Calculated properties

interstitial Ti atom located within the sheet of suspended monolayer TiS$_3$
functional: rev-vdW-DF2
remark: depends on the cell's size; a carrier spreads over the cell; the same atoms are lower as another defect; not checked against measurements
binding energy of the free neutral atom to the sheet (positive if bound): 6.10 eV

Sn adsorbed on a freestanding phosphorene monolayer
functional: HSE06
remark: not checked against measurements
binding energy of the free neutral atom to the sheet (positive if bound): 1.49 eV

free-standing 2H-WSe$_2$ monolayer with an adsorbed Mn atom
functional: HSE06
remark: not checked against measurements
binding energy of the free neutral atom to the sheet (positive if bound): 0.10 eV

single Ni adatom on a free-standing WS$_2$ (2H) monolayer at 2% biaxial compression
functional: rev-vdW-DF2
remark: not checked against measurements
binding energy of the free neutral atom to the sheet (positive if bound): 3.10 eV